DFT results

Nd2Rh3CuGe4 in C222 | r2SCAN | ΔEf: -0.84 eV atom⁻¹
PdAuZnGa in P4/nmm | r2SCAN | ΔEf: -0.36 eV atom⁻¹
PrCo2B2 in I4/mmm | r2SCAN | ΔEf: -0.44 eV atom⁻¹
CsPtSb in P63/mmc | PBE | ΔEf: -0.37 eV atom⁻¹